a-InZnO (In:Zn = 1:3), Zn atom (bonded to 4 O; 2.65 Å from the defect) at an O vacancy (charge +2; the missing O was bonded to 4 Zn; nearest metals Zn at 2.4 Å, Zn at 2.5 Å, Zn at 2.5 Å, Zn at 2.6 Å and Zn at 2.8 Å) by r2SCAN (remark: such values missed their lab check; a learned potential made the glass) → zinc-67 quadrupolar coupling C_Q 15.4 MHz, quadrupole asymmetry parameter η 0.32
zircon-type HfSiO₄, phosphorus at the silicon position, total magnetization (μB): 0 for q = +1, 1 for q = 0 by r2SCAN (remark: one charge is never the lowest (negative U)) → generalised configuration coordinate offset ΔQ between the +1 and 0 charge states 3.53 amu^½ Å, maximum ionic displacement between the +1 and 0 charge states 0.38 Å
adsorbed TiI₃ on Si/Ti-terminated Ti₅Si₃(0001) by optB88-vdW//rev-vdW-DF2 (remark: the same calculation in rev-vdW-DF2 missed its lab check) → adsorption energy E_ads (negative = bound) -4.84 eV, formation energy referenced to solid Ti and gas-phase HI and H₂ -7.47 eV
OH-terminated amorphous Al₂O₃ (7.2 OH nm⁻²), reaction O-H* + HfCl4 → O-HfCl3* + HCl, in-plane cell area 1.11 nm², pressure of the gas 10 Pa by transition-state theory on ωB97M-V//r2SCAN+rVV10 (remark: r2SCAN+rVV10 missed its lab check on sticking probabilities; includes a surface proton's move; one patch of a glass that a learned potential made; other bonds change too; the saddle may be that of another motion; the slab has a lower form) → Arrhenius activation energy of the reaction from the adsorbed state at 250 °C 0.85 eV, common logarithm of the forward reaction rate coefficient (per second, from the adsorbed state) at 250 °C 6.2
bixbyite In₂O₃, hafnium at the indium position, charge state +1, at the In site coordinated by 6 O at 2.13–2.23 Å by r2SCAN (remark: such values missed their lab check, which had only other elements) → initial-state contribution to the In 3d XPS binding-energy shift from the pristine crystal, averaged over 6 atoms 3.4 Å from the defect centre 0.42 eV, In 3d EB(defective) − EB(pristine) in the initial-state picture for an atom 3.9 Å from the defect centre 0.32 eV
isolated Cu atom on Ru(0001) precovered with 1/4 monolayer of C by transition-state theory on PBEsol with r2SCAN+rVV10's prefactor (remark: not checked against measurements; the added element's arrangement is assumed) → surface-diffusion hop rate per path, lowest-barrier direction, 25 °C 1.9e+07 s⁻¹, surface-diffusion hop rate per path, lowest-barrier direction, 100 °C 2e+08 s⁻¹, surface-diffusion hop rate per path, lowest-barrier direction, 250 °C 3.1e+09 s⁻¹, surface-diffusion hop rate per path, lowest-barrier direction, 400 °C 1.4e+10 s⁻¹
amorphous InGaZnO₄ (a-InGaZnO₄), O atom (of those within 4 Å) whose 1s level changes most at an O vacancy holding one H (charge +1) by HSE06 ΔSCF on r2SCAN geometries (remark: not checked against measurements; a learned potential made the glass; without the cell's charged background, about 0.2 eV higher per unit of positive charge; some sites aren't minima in HSE06; some sites include a lasting rearrangement of the glass) → avg. ΔBE(O 1s) (48 sites, vs. mean O BE of the defect-free film) 0.17 eV, Eb(O 1s, lowest of 48 sites) − Eb(O 1s, defect-free film mean) -0.51 eV, O 1s core-level binding energy shift relative to the O average in the defect-free film (maximum over 48 sites) 1.02 eV, mean core-level binding-energy shift ΔEB of O 1s (3 sites bonded to 1 Ga and 2 Zn, zero at the O average of the defect-free film) 0.32 eV, mean core-level binding-energy shift ΔEB of O 1s (3 sites bonded to 2 In and 1 Ga, zero at the O average of the defect-free film) -0.07 eV, avg. ΔBE(O 1s) (7 sites bonded to 2 In + 1 Ga + 1 Zn, vs. mean O BE of the defect-free film) 0.12 eV
Hf₀.₅Zr₀.₅O₂ in the monoclinic P21/c phase with cation-site fractions of 3.12% Y and 3.12% Sc and a compensating O-site vacancy fraction of 1.56%, zero external stress, random alloy modelled by one Hf₁₅Zr₁₅YScO₆₃ SQS by PBEsol (remark: not checked against measurements) → shortest pseudocubic lattice parameter 5.127 Å, median of the three pseudocubic lattice parameters 5.199 Å, longest cell edge in the pseudocubic setting 5.283 Å
hydroxylated monoclinic HfO2(-111), with 2.3 terminal OH and 2.3 bridging OH per nm², surface Hf atom (bonded to 6 O, and to N of the adsorbate; 1.7 Å below the adsorbate-free surface's top heavy atom) beside the adsorbed product of the step O-H* + O-Hf(NEtMe)3* → (O)2Hf(NEtMe)2* + HNEtMe (earlier: Hf(NEtMe)4 binds at O-H and loses NEtMe as HNEtMe), coverage 0.76 per nm² by r2SCAN ΔSCF on r2SCAN+rVV10 geometries (remark: its lab check passed, but had no case like this; its calibration, in a metal, may not carry over; the product may have lower forms; less sure for a transition metal in a compound) → Hf 4f7/2 XPS binding energy referred to the vacuum level of the surface before adsorption and calibrated to a single measured peak 21.34 eV
(OH + H)/Ge(100)-(2×1) with one pair on every dimer and all pairs oriented alike along the row, band of the Hf-N stretch of N bonded to two C and Hf (mixed with the skeletal bend at CH2 bonded to C and N; the 3rd highest in wavenumber of 3 such; one mode per cell) at the reacting site after the step O-H* + Hf(NEtMe)4 → O-Hf(NEtMe)3* + HNEtMe, in-plane cell area of 1.3 nm² by rev-vdW-DF2 (remark: not checked against measurements; the product may have lower forms) → infrared intensity per cell for polarization perpendicular to the surface 0.1 km/mol
low quartz (SiO₂), iridium interstitial defect, total magnetization (μB): 1 for q = 0, 0 for q = -1 by HISS (remark: such values missed their lab check) → emission linewidth at 0 K for electron capture by the 0 charge state 0.52 eV, full width at half maximum of the emission band at 0 K for hole capture at charge -1 0.54 eV
one iodine atom replacing silicon 4.2 Å into CsCl-type RuSi from the (110) facet terminated by ruthenium and silicon by rev-vdW-DF2 → vertical offset of I above the highest atoms of the clean substrate -4.15 Å, off-center displacement of I 0.07 Å, shortest I–Ru distance 2.56 Å, shortest I–Si distance 3.02 Å, QTAIM charge of I 0.30 e, largest shift in a host atom's position 0.18 Å
wurtzite-type GaN, (0001) film, equibiaxial strain -2% (tensile positive) by LDA (remark: not checked against measurements) → ε⊥(0) relative to c at fixed strain 9.22, low-frequency dielectric constant for E ∥ c, clamped cell 10.45
polar orthorhombic (Pca21) ZrO2 with Ce on 12.5% of the cation sites, (111) film at -2% biaxial strain, one quasi-random Zr28Ce4O64 cell, single domain, axis 1 the long one and 3 along the polarization as counted from fluorite by r2SCAN+rVV10 (remark: not checked against measurements) → clamped-film piezoelectric coefficient d33,f along the film normal -4.89 pm/V
O₃ on bare wurtzite-structured ZnO(10-10), molecular adsorbate, areal density 0.75 nm⁻² by r2SCAN+rVV10 (remark: the gap nearly closes, so it's sensitive to the cell and method) → shortest bond from adsorbate O to surface Zn 1.98 Å, largest change in O-O bond length on adsorption 0.084 Å
antiparallel PtS₂ homobilayer switching from AbC AcB to AbC BaC stacking by interlayer sliding, -2% in-plane biaxial strain, sites labeled bottom to top, uppercase for anions and lowercase for cations by LDA (remark: not checked against measurements; the LDA lacks long-range dispersion) → interlayer binding energy 13.60 meV/Å²